DFT results

rev-vdW-DF2 gives Rh(111) with subsurface interstitial S (S areal density 1.8 nm⁻², energetically preferred site between 2.15 and 4.3 Å deep) a vibrational frequency of S in the fixed host (lowest of three modes) of 440 cm⁻¹, a vibrational frequency of S in the fixed host (middle of three modes) of 440 cm⁻¹ and a vibrational frequency of S in the fixed host (highest of three modes) of 484 cm⁻¹.
HSE06 (relaxed in HSE06) predicts that interstitial F in amorphous Ga-Zn oxide (Ga:Zn = 1:2) (at a site where it rests at charge -1 as a fluoride ion, with F bonded to Zn at 1.99 Å, Ga at 2.01 Å, Zn at 2.12 Å, Fermi level at the conduction band minimum, against ½F2) (remark: a learned potential made the glass; not checked against measurements; one site in one model) has a formation energy (charge -1) of -3.30 eV.
r2SCAN with HSE06 band edges predicts that an As atom occupying an O lattice site in bixbyite Y2O3 (using elemental reference phases for the atomic chemical potentials) (remark: not checked against measurements) has a formation energy with Fermi level in mid gap of 7.31 eV and a most stable charge with Fermi level in mid gap of 1 e.
BEEF-vdW on rev-vdW-DF2 geometries gives an ordered monolayer of the silanetriol C4H12O3Si (O-H* + R-Si(OH)3 → O-Si(OH)2R* + H2O, R = butyl) on silanol-terminated alpha-quartz SiO2(0001) (9.7 OH nm⁻², all geminal) (remark: this kind of calculation missed its lab check; the silanes aren't cross-linked; at one density or more, includes a rearrangement of the surface) a packing density with the lowest energy per molecule (out of 3.25 and 4.87) of 3.25 molecules/nm².
LAK on r2SCAN geometries predicts that a Zn atom (bonded to 4 O at 1.92 to 2.18 Å) in amorphous In-Zn mixed oxide with a molar In-to-Zn ratio of 1:3 (defect-free, melt-quenched sample 3) (remark: such values missed their lab check; a learned potential made the glass) has a quadrupole coupling C_Q of ⁶⁷Zn of 29.4 MHz.
HSE06 on r2SCAN geometries predicts that a Ga atom (bonded to 4 O; 3.62 Å from the defect) at interstitial H (charge -1; as a hydroxyl; nearest metals Zn at 2.7 Å, In at 2.7 Å, Ga at 3.0 Å, Ga at 3.1 Å and In at 3.2 Å) in a-InGaZnO4 at a low density of 5.24 g/cm³ (remark: such values missed their lab check; a learned potential made the glass; metals trap two of the electrons, and in HSE06 such forms are almost never as stable as charge +1; includes a lasting rearrangement of the glass) has a quadrupole coupling C_Q of ⁷¹Ga of -8.6 MHz.
DD-RSH-CAM predicts that an Er atom occupying a Si lattice site in alpha-Si3N4 (6c site, 4-fold coordinated by nitrogen, average site–N distance 1.74 Å) (remark: the carriers may be the host's own; a charge may not be stable; this method missed its lab check; 4f levels left out) has a transition level above valence band (+2/+1) of 0.62 eV and a transition level below conduction band (+2/+1) of 6.64 eV.
PBEsol on r2SCAN+rVV10 geometries predicts that a wurtzite Al0.67Sc0.33N(0001) capacitor with short-circuited Al(111) electrodes (8 cation planes thick, ordered alloy with zigzag chains of the rarer cation, fcc Al strained to fit the film, abrupt single-domain model, with 1/3 H added for each outermost cation at its top interface, polarized away from the top interface) (remark: not checked against measurements; an electrode reconstructed; an electrode reconstructed in the reference capacitor) has a shift of the top interface's electron barrier from the stoichiometric interface's of 0.04 eV.